Simulation summary

tetragonal barium cobalt silicide (BaCo2Si2) (I4/mmm, #139) | PET-OMat-S (machine-learned potential) (remark: without LO-TO splitting) | maximum zone-center phonon frequency (no LO-TO splitting): 385 1/cm